DFT results

1. triclinic C<sub>14</sub>H<sub>8</sub>Hg<sub>2</sub>I<sub>4</sub>S<sub>6</sub> [P-1], +2.25% equibiaxial strain in (001): optB88-vdW theoretical smallest direct gap 1.952 eV
2. chalcopyrite ZnSiP<sub>2</sub>, +1.6% (001) biaxial strain, out-of-plane dimension fixed: DFT-PBEsol mean electron mass 0.36 m_e; vs observed: unstrained ZnSiP2 (I-42d): electron mass 0.4 m_e (single crystal)
3. Mg2Hg2S3Se [C2/m]: DFT-r2SCAN (remark: doubtful: it includes the strain energy of another functional's geometry) energy of formation -0.9 eV/atom
4. tetragonal intermetallic TaPd<sub>7</sub> [I4/mmm], -1.5% equibiaxial strain in (110): DFT-r2SCAN density of states within about 0.2 eV of the Fermi level 0.392 states/eV per atom, energy relative to the unstrained cell 7.565 meV/atom, mean in-plane stress, positive in tension -5.294 GPa